Calculated properties

Formula  System  Theory  Remark  Thermochemical onset at 0 K [eV]
gas-phase dissociative electron attachment e⁻ + MgCp(NEt2) → MgCp⁻ + NEt2  -  ωB97M-V//ωB97X-D3(BJ)  not checked against measurements  2.05
gas-phase ion-pair formation e⁻ + NbCl4(NHtBu) → NbCl3(NHtBu)⁺ + Cl⁻ + e⁻  -  PBE0-D3(BJ)//ωB97X-D3(BJ)  not checked against measurements  6.41
the gas-phase dissociative ionization e⁻ + Sn(hmds)(OH) → Sn(hmds)⁺ + OH + 2 e⁻  hmds: bis(trimethylsilyl)amido  r2SCAN-D4//ωB97X-D3(BJ)  not checked against measurements  9.68
gas-phase ion-pair formation e⁻ + CrO2H(NMe2) → CrO2H⁻ + NMe2⁺ (rearranged) + e⁻  -  ωB97M-V//ωB97X-D3(BJ)  not checked against measurements; unsure, as CCSD(T) disagrees; the double hybrid and the other functionals disagree  5.63
gas-phase dissociative ionization e⁻ + TeMe(OtBu) → TeMe⁺ + OtBu + 2 e⁻  -  PBE0-D3(BJ)//ωB97X-D3(BJ)  not checked against measurements  10.41
gas-phase dissociative ionization e⁻ + CrCp(OH) → Cr(OH)⁺ + Cp + 2 e⁻  -  B2GP-PLYP-D3(BJ)//ωB97X-D3(BJ)  not checked against measurements  10.86
gas-phase dissociative electron attachment e⁻ + Cu(acac)(NMe3) → Cu(NMe3) + acac⁻  acac: acetylacetonato  ωB97M-V//ωB97X-D3(BJ)  not checked against measurements  1.38
gas-phase dissociative ionization e⁻ + P(NEt2)2(OH) → P(NEt2)(OH) + NEt2⁺ (rearranged) + 2 e⁻  -  PBE0-D3(BJ)//ωB97X-D3(BJ)  not checked against measurements  8.02
LaCl2(CO) + Cl⁺ + 2e⁻ channel in the electron ionization of gas-phase LaCl3(CO)  -  PBE0-D3(BJ)//ωB97X-D3(BJ)  not checked against measurements  17.68
gas-phase dissociative electron attachment e⁻ + CoEt(CO)4 → CoEt(CO)3⁻ (rearranged) + CO  -  PBE0-D3(BJ)//ωB97X-D3(BJ)  not checked against measurements; the double hybrid and the other functionals disagree  -0.35
the gas-phase dissociative ionization e⁻ + GaMe2(SiMe3) → GaMe(SiMe3)⁺ + CH3 + 2 e⁻  -  CCSD(T)//ωB97X-D3(BJ)  not checked against measurements  8.65
gas-phase ion-pair formation e⁻ + WCl5(NEt2) → WCl4(NEt2)⁺ + Cl⁻ + e⁻  -  PBE0-D3(BJ)//ωB97X-D3(BJ)  not checked against measurements  6.22